{"compound": "ScZrV2As2", "space_group": "I4mm", "method": "PET-OMAD-S (machine-learned potential)", "E_form [eV per atom]": -0.9}
{"compound": "VRu3", "space_group": "Pmm2", "method": "HSE06", "remark": "doubtful: it includes the strain energy of another functional's geometry", "E_form [eV per atom]": -0.1}
{"compound": "BaInAs", "space_group": "P3m1", "method": "rSCAN", "E_form [eV per atom]": -0.9}
{"compound": "rubidium rhodium oxide (RbRhO2)", "space_group": "#166", "method": "LDA", "E_form [eV per atom]": -1.5}